Computed values

formula	space group	method	result
NaLiPu2Br8	P2/m, No. 10	r2SCAN+rVV10	ΔEf -1.83 eV/atom
Na4UO5	I4/m, No. 87	HSE06	calculated E_gap 4.10 eV